First-principles data

Within PBE, AlBP2 [C2/m] is found to have a near-Fermi-level density of states (DOS, window half-width ≈ 0.2 eV) of 0.258 states/eV per atom.
CdSb2Ta [P3m1, #156] was studied in PBEsol, where its near-Fermi-level density of states (DOS, window half-width ≈ 0.2 eV) equals 0.882 states/eV per atom and its mean Fermi velocity ⟨v_F⟩ equals 1.666 10⁵ m/s.
Within PBEsol, Ag3CuAu2Sn2 [Amm2] is found to have a near-Fermi-level density of states (DOS, window half-width ≈ 0.2 eV) of 0.267 states/eV per atom.
umangite (Cu3Se2) was studied in PBE, where its near-Fermi-level density of states (DOS, window half-width ≈ 0.2 eV) equals 0.832 states/eV per atom.
Cu2MgNd2 [P4/mbm, #127] (biaxially strained by -1.6% in the (001) plane) was studied in PBEsol (remark: doubtful), where its near-Fermi-level density of states (DOS, window half-width ≈ 0.2 eV) equals 3.920 states/eV per atom and its strain energy per atom equals 26.96 meV/atom.
PtPdSi [F-43m] (-1.5% uniaxial strain along [001]) was studied in PBE (remark: doubtful), where its near-Fermi-level density of states (DOS, window half-width ≈ 0.2 eV) equals 1.179 states/eV per atom, its mean Fermi velocity ⟨v_F⟩ equals 3.356 10⁵ m/s, its strain energy per atom equals 2.190 meV/atom and its uniaxial stress (tension positive) equals 22.23 GPa.
Within PBEsol, fluorite-type H2Lu is found to have a near-Fermi-level density of states (DOS, window half-width ≈ 0.2 eV) of 0.192 states/eV per atom and a mean Fermi velocity ⟨v_F⟩ of 7.205 10⁵ m/s.
Ag3Sn4 [Amm2, #38] (in the unit cell of Ag3In4) was studied in PBEsol, where its near-Fermi-level density of states (DOS, window half-width ≈ 0.2 eV) equals 0.418 states/eV per atom.